Q: What does HSE06 give for a titanium-on-boron substitution (Ti$_{\mathrm{B}}$) in cubic boron nitride (BN) (space group F$\bar{4}$3m, #216) (charge -1, spin 1, about Td symmetry, nucleus: B with 4 N at 1.56 to 1.57 Å, 3.61 Å from the atom with the most spin, mean of 6 alike) (remark: in a test radical the isotropic part was over 25% off the all-electron value)?
A: The ¹¹B Fermi contact term A$_{iso}$ is 0.12 MHz and the ¹¹B anisotropic hyperfine constant b (A∥ = a + 2b) is 0.56 MHz.